Computed values

| Compound | Symmetry | System | Method | Remark | Result | measured |
|---|---|---|---|---|---|---|
| orthorhombic La$_2$CN$_3$Cl | Cmmm, No. 65 | neutral vacant Cl site, 28-atom host supercell | PBEsol | - | net spin magnetisation per cell 1 μ_B; largest local magnetic moment (spin contribution) 0.027 μ_B | - |
| monoclinic AlInSe$_2$(100) slab | C2/c, No. 15 | 12.0 Å slab | r2SCAN+rVV10 | - | surface energy per unit area 0.23 J/m^2 | - |
| ceria (CeO2) | Fm-3m | - | BEEF-vdW | - | computed largest gap near E$_F$ 1.685 eV; computed energy separation between the highest filled and lowest empty states 1.685 eV | band gap 3.19 eV |
| monoclinic Sn$_3$TaS$_6$Se$_2$ | Pm, No. 6 | - | optB86b-vdW | - | electronic DOS in a window of about ±0.4 eV centered on the Fermi energy 0.185 states/eV per atom | - |
| monoclinic ZrHfAs$_2$S$_2$ | C2, No. 5 | neutral vacant Hf site, 30-atom supercell, referenced to the pure elements | HSE06 | doubtful: it includes the strain energy of another functional's geometry | ΔE$_f$ 6.50 eV | - |
| Sc3PtGa5 | P-62m | (10-10) surface, 5.7 Å film | HSEsol | - | electronic DOS in a window of about ±0.2 eV centered on the Fermi energy 0.727 states/eV per atom | - |
| cubic Mo$_2$NbTi | F$\bar{4}$3m, No. 216 | neutral Ti on the Mo site (next to 4 Mo and 4 Ti), 32-atom host supercell | HSE12s | - | electronic DOS in a window of about ±0.4 eV centered on the Fermi energy 1.011 states/eV per atom | - |
| cubic RhHf$_2$ | Fd$\bar{3}$m, No. 227 | - | r2SCAN | - | a 12.30 Å | a = 12.326 Å (Ti2Ni type) |
| BaO | - | (10-10) film, about 8 Å thick | HISS+SOC | - | EA 0.78 eV | - |
| Fe4Pt4Ni | I4/mmm | (100) surface, 8.1 Å film | PBEsol | - | total magnetic moment per atom 1.56 μ_B/atom | - |
| trigonal Co$_3$Fe | P$\bar{3}$m1, No. 164 | - | PBEsol | - | a 2.449 Å; unit-cell parameter c 15.70 Å; mass density 9.472 g cm⁻³; mean nearest-neighbor separation 2.406 Å; shortest interatomic distance 2.338 Å | - |
| rhombohedral InTi$_3$S$_6$ | R$\bar{3}$, No. 148 | Sc dopant on an In site, 1/4 substitution | PET-OMat-S (machine-learned potential) | - | substitutional energy -2.14 eV | - |
| Ag3AuIn8 | Ibam | - | SevenNet-l3i5 (machine-learned potential) | - | heat of formation -0.08 eV/atom | - |
| hexagonal Ni$_2$AsSe$_2$ | P6$_3$/mmc, No. 194 | two-dimensional (2D) nanosheet, 4L | SCAN+rVV10 | - | electronic DOS in a window of about ±0.2 eV centered on the Fermi energy 0.469 states/eV per atom | - |
| orthorhombic AgMo$_6$ | Fmmm, No. 69 | - | r2SCAN | - | computed VBM–CBM gap 0.00 eV | - |
| trigonal Al$_5$Ag | P3m1, No. 156 | neutral Al self-interstitial, 48-atom host supercell | MS1 | - | electronic DOS in a window of about ±0.4 eV centered on the Fermi energy 0.365 states/eV per atom | - |
| monoclinic Zn$_4$Mg$_2$Se$_3$Te$_3$ | Cm, No. 8 | Sb dopant on a Te site (next to 4 Zn), 1/9 substitution | PBEsol | doubtful | substitutional energy 1.50 eV | - |
| rhombohedral BiSrO$_3$ | R3, No. 146 | neutral vacant Sr site (site 2 of 2), 30-atom host supercell | HSE06 | doubtful: the moment doesn't fit the electron count, so bands are partly filled on this k-mesh | computed largest gap near E$_F$ 1.146 eV; computed energy separation between the highest filled and lowest empty states 0.000 eV; net spin magnetisation per cell 1 μ_B; largest local magnetic moment (spin contribution) 0.145 μ_B | - |
| tetragonal TaZr$_2$Ge$_2$(101) slab | P4/mbm, No. 127 | 9.9 Å slab | HSE06 | doubtful: it includes the strain energy of another functional's geometry | surface energy per unit area 2.39 J/m^2 | - |
| BiInO3 | R3c | (11-20) surface, 8.8 Å film | HSE06 | - | mean nearest-neighbor separation 2.094 Å; separation of the film's two opposite outermost atomic planes 7.978 Å; shortest interatomic distance 2.034 Å | - |
| monoclinic Zn$_7$CdS$_7$Se | Pm, No. 6 | neutral H at an interstitial site, 32-atom host supercell | r2SCAN | - | largest atomic shift in the host crystal 0.219 Å | - |
| monoclinic La$_4$Mg$_4$N$_4$SO$_3$ | Cm, No. 8 | - | PBEsol | doubtful | orientationally averaged effective hole mass (harmonic average) 1.608 m_e | - |
| NbS2 | Cm | - | r2SCAN+D3(BJ) | - | incompressibility 53 GPa | NbS2 (phase not stated): bulk modulus 57 GPa |
| tetragonal ZrSc$_3$Sb$_2$ | P$\bar{4}$m2, No. 115 | - | LDA | - | electronic DOS in a window of about ±0.4 eV centered on the Fermi energy 0.899 states/eV per atom | - |
| tetragonal Sn$_2$Pb$_3$SSe$_4$ | I4/mmm, No. 139 | - | r2SCAN | - | a 4.297 Å; unit-cell parameter c 30.38 Å; mass density 7.147 g cm⁻³; mean nearest-neighbor separation 3.006 Å; shortest interatomic distance 2.951 Å | - |
| trigonal Ga$_6$P$_2$AsSb$_3$ | P3m1, No. 156 | Ge dopant on a Sb site (site 2 of 3), 1/9 substitution | PET-OMat-S (machine-learned potential) | - | substitutional energy 0.20 eV | - |
| Sr3In4Ga2 | C2/m | (010) surface, 4.9 Å film | HSE06 | - | electronic DOS in a window of about ±0.2 eV centered on the Fermi energy 0.512 states/eV per atom | - |
| PdRh$_4$ | - | thin film exposing the (001) face, ~14 Å thick ({110} of the parent cubic lattice), outermost Rh replaced by Co | r2SCAN | - | electronic DOS in a window of about ±0.2 eV centered on the Fermi energy 1.143 states/eV per atom; spin polarization P close to the Fermi level 4.11 %; largest local magnetic moment (spin contribution) 2.300 μ_B | - |
| Sc4AgZn | P4/mmm | (110) surface, 4.6 Å film | PBEsol | - | vacuum work function 3.27 eV | - |
| rhombohedral Ag$_3$TeSe$_3$Br | R3m, No. 160 | N dopant on a Se site, 1/12 substitution | HSE06 | doubtful: it includes the strain energy of another functional's geometry | substitutional energy 3.69 eV | - |
| tetragonal Sc$_4$SiS$_3$ | I4/mmm, No. 139 | Te dopant on a S site (site 1 of 2), 1/12 substitution | r2SCAN | - | electronic DOS in a window of about ±0.4 eV centered on the Fermi energy 0.375 states/eV per atom | - |
| triclinic Pt$_5$S$_4$Se$_3$Te$_3$ | P1, No. 1 | neutral S on the Se site (site 3 of 3), 30-atom supercell, referenced to the pure elements | r2SCAN+D3(BJ) | - | ΔE$_f$ -0.08 eV | - |